Calculated properties

compound	symmetry	system	method	remark	result
Ba2TiTaO6	P4/mmm	-3% biaxial strain in the (001) plane	r2SCAN	-	density of electronic states g(E) within roughly 0.2 eV on either side of the Fermi level 0.211 states/eV per atom
Sn$_2$SeTe	Amm2, orthorhombic	(001) plane strained biaxially by +3%	LDA	-	E$_{strained}$ − E$_{unstrained}$ 19.19 meV/atom; half-trace of the in-plane stress tensor (compression negative) 3.429 GPa
Cd2AsBr	P3m1	-	PBE	-	frequency of the lowest Γ-point optical mode (negative values denote imaginary frequencies) 28.42 1/cm
CdCaBr$_4$	C2/m, monoclinic	-	LDA	doubtful: it includes the strain energy of another functional's geometry	enthalpy of formation -1.72 eV/atom